Calculated properties

When substitutional carbon on the nitrogen site (CN) (site 6 of 6) in Sc3YAl2N6 [Cm] (16.7% C) is calculated with DFT-PBE, the total spin moment per cell is 1 Bohr magnetons and the maximum site-projected spin moment is 0.399 Bohr magnetons.

When substitutional aluminum on the silicon site (AlSi) in chalcopyrite magnesium silicon nitride (12.5% Al) is calculated with DFT-PBEsol (remark: doubtful: the moment doesn't fit the electron count, so bands are partly filled on this k-mesh), the total spin moment per cell is 0.704 Bohr magnetons and the maximum site-projected spin moment is 0.056 Bohr magnetons.

When a neutral F interstitial in spinel ZnIn2O4 [Fd-3m] (28-atom cell) is calculated with DFT (LDA) (remark: doubtful), the total spin moment per cell is 0.356 Bohr magnetons and the maximum site-projected spin moment is 0.068 Bohr magnetons.

When substitutional germanium on the bismuth site (GeBi) in sodium bismuthide [Fm-3m] (1 in 8) is calculated with PBE+D3(BJ), the total spin moment per cell is 1.074 Bohr magnetons and the maximum site-projected spin moment is 0.317 Bohr magnetons.

We ran DFT-PBEsol on a neutral cadmium vacancy defect (VCd) in cubic cadmium fluoride (24-atom cell) and found that its total spin moment per cell is 2 Bohr magnetons and its maximum site-projected spin moment is 0.147 Bohr magnetons.

We ran DFT-HSE06 on neutral selenium on the tungsten site (SeW) in WMoSe4 [P-6m2] (24-atom cell) (remark: doubtful) and found that its total spin moment per cell is 0.500 Bohr magnetons and its maximum site-projected spin moment is 0.096 Bohr magnetons.

We ran DFT-r2SCAN on a neutral niobium vacancy defect (VNb) in Li2TaNbO6 [R3] (40-atom cell) and found that its total spin moment per cell is 5 Bohr magnetons and its maximum site-projected spin moment is 0.960 Bohr magnetons.

When a neutral barium vacancy defect (VBa) (6-fold site) in Ba3TiMoO8 [R3m] (26-atom cell) is calculated with DFT-PBE, the total spin moment per cell is 2 Bohr magnetons and the maximum site-projected spin moment is 0.621 Bohr magnetons.

We ran DFT (LDA) on Sb substituting for Mo in WMoS2Te2 [Cm] (1 in 6) (remark: doubtful) and found that its total spin moment per cell is 0.481 Bohr magnetons and its maximum site-projected spin moment is 0.115 Bohr magnetons.

When a neutral native lithium interstitial (Li_i) in NaLiNb2O6 [R3] (40-atom cell) is calculated with DFT-r2SCAN (remark: doubtful), the total spin moment per cell is 0.259 Bohr magnetons and the maximum site-projected spin moment is 0.026 Bohr magnetons.

When substitutional lead on the scandium site (PbSc) (next to 4 S and 2 Se) in a sheet of Sc4S3Se3 (1 in 8) is calculated with RPBE (remark: doubtful), the total spin moment per cell is 0.111 Bohr magnetons and the maximum site-projected spin moment is 0.018 Bohr magnetons.

We ran rSCAN on neutral fluorine in an interstitial position (F_i) in orthorhombic calcium hydride (24-atom cell) and found that its total spin moment per cell is 1 Bohr magnetons and its maximum site-projected spin moment is 0.086 Bohr magnetons.

We ran PBE+U on substitutional niobium on the titanium site (NbTi) in hafnium titanate [I-4m2] (under -1.6% of biaxial strain in the (001) plane, 1 in 5) (remark: doubtful) and found that its total spin moment per cell is 0.125 Bohr magnetons and its maximum site-projected spin moment is 0.031 Bohr magnetons.

When substitutional nitrogen (NC) in a sheet of carbon (1 in 32) is calculated with PBE+D3 (remark: doubtful: the moment doesn't fit the electron count, so bands are partly filled on this k-mesh), the total spin moment per cell is 0.556 Bohr magnetons and the maximum site-projected spin moment is 0.062 Bohr magnetons.

When Bi substituting for S (site 3 of 5) in Cd3Zn3S5Se [P3m1] (1 in 15) is calculated with MS2 (remark: doubtful: the moment doesn't fit the electron count, so bands are partly filled on this k-mesh), the total spin moment per cell is 0.758 Bohr magnetons and the maximum site-projected spin moment is 0.154 Bohr magnetons.

When substitutional tungsten on the titanium site (WTi) in Ti2MnCo [Fm-3m] (1 in 16) is calculated with DFT-PBEsol (remark: doubtful), the total spin moment per cell is 1.924 Bohr magnetons.